Simulation summary

crystal & symmetry & functional & avg. NN distance at the Mn site (8 neighbors) [Å] \\
\hline
Fe4CoMn & Pm & PBEsol & 2.412 \\